Simulation summary

compound & space group & system & theory & remark & result \\
\hline
V$_2$MoIr & Fm$\bar{3}$m & - & HSE & - & mean density of states in a window of roughly ±0.4 eV centred on E$_F$ 0.830 states/eV per atom \\
CoNiInSb & Pmma & - & r²SCAN & - & mean density of states in a window of roughly ±0.4 eV centred on E$_F$ 0.548 states/eV per atom; spin polarization near the Fermi level -18.46 %; VRH shear modulus G 50.42 GPa; polycrystalline Young's modulus (Hill) 131.8 GPa; maximum local spin moment 1.312 μ_B; polycrystalline Poisson's ratio ν (Hill average) 0.307 \\
Nb$_2$Rh$_9$Zn & P4/mmm & - & v2-sregTM & - & mean density of states in a window of roughly ±0.4 eV centred on E$_F$ 0.826 states/eV per atom \\
HfPtSe$_2$Te$_2$ & P$\bar{3}$m1 & neutral selenium antisite on the hafnium site (SeHf), 24-atom cell & DFT-LDA & doubtful & mean density of states in a window of roughly ±0.4 eV centred on E$_F$ 0.242 states/eV per atom \\
ScWCr$_4$ & F$\bar{4}$3m & neutral scandium antisite on the chromium site (ScCr), 24-atom cell & GGA-PBEsol & - & mean density of states in a window of roughly ±0.4 eV centred on E$_F$ 0.641 states/eV per atom \\
Sc6ZnTe2 & P-62m & - & r²SCAN & - & mean density of states in a window of roughly ±0.4 eV centred on E$_F$ 1.033 states/eV per atom \\
RuCuAl$_6$ & P2/m & neutral vacant copper site (VCu), 32-atom cell & HSE & - & mean density of states in a window of roughly ±0.4 eV centred on E$_F$ 0.309 states/eV per atom \\
Mg$_{14}$CuAl & P$\bar{6}$m2 & neutral aluminum antisite on the magnesium site (AlMg) (next to 1 Al, 1 Cu and 10 Mg), 48-atom cell & SG4 & - & mean density of states in a window of roughly ±0.4 eV centred on E$_F$ 0.363 states/eV per atom \\
Sc$_7$CBr$_{12}$ & R3 & substitutional iodine impurity at the bromine site (IBr) (site 3 of 4), 1 in 24 & HSE12s & doubtful: the cells may differ in a second way, such as a distortion that only some of them made, so their differences needn't come from the stated change & mean density of states in a window of roughly ±0.4 eV centred on E$_F$ 0.277 states/eV per atom \\
Y2AuZn5 & P21/m & Sn substituting for Zn (6-fold site), 1 in 20 & GGA-PBEsol & - & mean density of states in a window of roughly ±0.4 eV centred on E$_F$ 0.530 states/eV per atom \\
Au2Ag7InSn2 & Amm2 & - & rVV10 & - & mean density of states in a window of roughly ±0.4 eV centred on E$_F$ 0.307 states/eV per atom \\
ZrNi$_2$Si$_2$ & I4/mmm & - & vdW-DF-cx & - & mean density of states in a window of roughly ±0.4 eV centred on E$_F$ 0.609 states/eV per atom \\
1T-NbTe$_2$ & - & - & DFT-LDA & - & mean density of states in a window of roughly ±0.4 eV centred on E$_F$ 0.625 states/eV per atom \\
HfNi$_3$Ge$_2$ & P6$_3$/mmc & neutral hafnium antisite on the nickel site (HfNi) (14-fold site), 36-atom cell & r²SCAN & - & mean density of states in a window of roughly ±0.4 eV centred on E$_F$ 0.557 states/eV per atom \\
Ti$_4$W$_4$Co$_4$Ni$_3$Pt & Immm & - & GGA-PBEsol & - & mean density of states in a window of roughly ±0.4 eV centred on E$_F$ 0.980 states/eV per atom; E$_{mix}$ (ref. TiWCoPt and TiWCoNi, both Pmmm) 5.212 meV/atom \\
CaCu$_2$Al & R$\bar{3}$m & neutral copper interstitial (Cu$_{i}$), 32-atom cell & r²SCAN+D3(BJ)-ATM & - & mean density of states in a window of roughly ±0.4 eV centred on E$_F$ 0.406 states/eV per atom \\
2H-NbS$_2$ & - & substitutional cerium impurity at the niobium site (CeNb), 5.56% Ce & HSE06+D3(BJ) & doubtful: the cells may differ in a second way, such as a distortion that only some of them made, so their differences needn't come from the stated change & mean density of states in a window of roughly ±0.4 eV centred on E$_F$ 0.446 states/eV per atom \\
ScAuCuGa & F-43m & Ag substituting for Cu, 1 in 8 & r²SCAN+SOC & - & mean density of states in a window of roughly ±0.4 eV centred on E$_F$ 0.332 states/eV per atom \\
Hf$_2$GaC & R3m & neutral gallium antisite on the carbon site (GaC), 28-atom cell & HSE & - & mean density of states in a window of roughly ±0.4 eV centred on E$_F$ 0.311 states/eV per atom \\
SrLa2InN & P2/m & - & MS-B86bl & - & mean density of states in a window of roughly ±0.4 eV centred on E$_F$ 0.564 states/eV per atom \\
Nb$_2$Mo$_2$S$_7$Se & Pm & neutral vacant sulfur site (VS) (site 1 of 7), 24-atom cell & HSE06+D3(BJ) & - & mean density of states in a window of roughly ±0.4 eV centred on E$_F$ 0.320 states/eV per atom \\
CrPd5P & P4/mmm & - & DFT-LDA & - & mean density of states in a window of roughly ±0.4 eV centred on E$_F$ 0.700 states/eV per atom; spin polarization near the Fermi level 73.62 %; maximum local spin moment 3.042 μ_B \\
SrMgIrO$_6$ & P312 & - & vdW-DF3-opt1 & - & mean density of states in a window of roughly ±0.4 eV centred on E$_F$ 0.542 states/eV per atom \\
NiZnGa & P4$_2$/mmc & substitutional iron impurity at the nickel site (FeNi), 25% Fe & GGA-PBEsol & - & mean density of states in a window of roughly ±0.4 eV centred on E$_F$ 0.438 states/eV per atom \\
Hf3Ti5N8 & R-3m & O substituting for N (site 3 of 4), 12.5% O & GGA-PBEsol & - & mean density of states in a window of roughly ±0.4 eV centred on E$_F$ 0.396 states/eV per atom \\
GdPd$_2$Si & Pnma & - & GGA-PBEsol & - & mean density of states in a window of roughly ±0.4 eV centred on E$_F$ 0.502 states/eV per atom; spin polarization near the Fermi level -11.93 %; maximum local spin moment 6.998 μ_B \\
W$_2$N$_3$ & P6$_3$/mmc & substitutional bromine impurity at the nitrogen site (BrN) (3-fold site), 1 in 24 & HSE06+D3(BJ) & - & mean density of states in a window of roughly ±0.4 eV centred on E$_F$ 0.217 states/eV per atom \\
Ta$_2$Fe$_6$B & Fm$\bar{3}$m & neutral vacant boron site (VB), 36-atom cell & HSEsol & - & mean density of states in a window of roughly ±0.4 eV centred on E$_F$ 0.659 states/eV per atom; spin polarization near the Fermi level -40.04 %; maximum local spin moment 2.109 μ_B \\
Au$_3$Ag$_{12}$In & P4/mmm & neutral vacant silver site (VAg) (site 1 of 5), 32-atom cell & GGA-PBEsol & - & mean density of states in a window of roughly ±0.4 eV centred on E$_F$ 0.282 states/eV per atom \\
TiHfCN & P4mm & - & r²SCAN-L & - & mean density of states in a window of roughly ±0.4 eV centred on E$_F$ 0.295 states/eV per atom \\
Mg$_4$La$_2$IrRh & Amm2 & - & HSE & - & mean density of states in a window of roughly ±0.4 eV centred on E$_F$ 0.516 states/eV per atom \\
TiPtPd & Pnma & neutral vacant platinum site (VPt), 24-atom cell & GGA-PBEsol & - & mean density of states in a window of roughly ±0.4 eV centred on E$_F$ 0.702 states/eV per atom \\